First-principles data

ordered In0.5Sc0.5BN2 [#121] by DFT (PBEsol) (remark: without LO-TO splitting) -> highest phonon wavenumber at q = 0 (without LO–TO splitting) 853 1/cm
Cd3Zn8 [C2/m] by DFT (PBEsol) (remark: without LO-TO splitting) -> highest phonon wavenumber at q = 0 (without LO–TO splitting) 200 1/cm
SrCuBi [P4/nmm] by DFT (PBEsol) (remark: without LO-TO splitting) -> highest phonon wavenumber at q = 0 (without LO–TO splitting) 138 1/cm
ordered In0.25Al0.75As0.75Sb0.25 [#38] by SevenNet-l3i5 (machine-learned potential) (remark: without LO-TO splitting) -> highest phonon wavenumber at q = 0 (without LO–TO splitting) 336 1/cm
Al7 Ni1 [#139] by DFT (PBEsol) (remark: without LO-TO splitting) -> highest phonon wavenumber at q = 0 (without LO–TO splitting) 367 1/cm
Co1 Nb2 Zn1 [#123] by DFT (PBEsol) (remark: without LO-TO splitting) -> highest phonon wavenumber at q = 0 (without LO–TO splitting) 220 1/cm
O6 Pb1 Ta2 [#162] by MACE-MPA-0 (machine-learned potential) (remark: without LO-TO splitting) -> highest phonon wavenumber at q = 0 (without LO–TO splitting) 729 1/cm
Co2Pt2Ni7 [C2/m] by EAM (force field) (remark: without LO-TO splitting) -> highest phonon wavenumber at q = 0 (without LO–TO splitting) 300 1/cm